Computed values

C4H9P7 [P21/m]; r2SCAN+D3(BJ) (remark: doubtful: it includes the strain energy of another functional's geometry); E$_{form}$: 0.2 eV atom⁻¹